amorphous InGaZnO₄, Si at the O position (Si(O)), averaged over sites by HSE06 hybrid DFT (remark: this method missed its lab check; a learned potential made the glass; only 1 of 6 sites gave a value) -> vertical trap level above the valence band edge for q = 0 → +1 1.58 eV, 0 → +1 charge transition level below the conduction band bottom, atoms fixed in the relaxed structure of charge state 0 1.12 eV
monoclinic La₂MnZrS₆ (lanthanum manganese zirconium sulfide) [P2₁/c], neutral Zr vacancy (V(Zr)), Zr-rich limit by r2SCAN meta-GGA (remark: ends as Mn on Zr's site, 4.8 Å from a vacancy of Mn) -> defect formation energy 6.51 eV
orthorhombic ZnInF₃ (zinc indium fluoride) [Cmcm] by r2SCAN+rVV10 shifted to the HSE06 gap -> long-wavelength refractive index 4.40, RI at 589 nm 1.30
triclinic IrCsHF₆ [P1] by r2SCAN meta-GGA -> modulus of the Ir atomic spin moment with SO coupling 0.21 μ_B, total spin moment (SOC included) 0.45 μB per formula unit
tetragonal intermetallic La₂RhIr₃Sn₄ [P-4m2] by r2SCAN meta-GGA -> electric field gradient (EFG) Vzz at rhodium nuclei -0.48 ×10²¹ V/m²
Ti2VGa3 [Immm] by r2SCAN with spin–orbit coupling -> orbital magnetic moment of titanium with spins along [0 1 −2] -0.007 μ_B, orbital magnetic moment of vanadium with spins along [0 1 −2] -0.019 μ_B, mL(Ti) with the spin axis along [0 1 0.04] -0.005 μ_B, mL(V) with the spin axis along [0 1 0.04] -0.012 μ_B
amorphous Te-Sb (24 at.% Sb, balance Te) by r2SCAN+rVV10 -> average atomic coordination 2.395, average bond length 2.847 Å
zircon scandium orthovanadate, Cl at the O position (Cl(O)), in the growth limit that most favours this defect by r2SCAN with HSE06 band edges (remark: further charges may be stable) -> charge-state +1 formation energy (EF at the VB maximum) -0.83 eV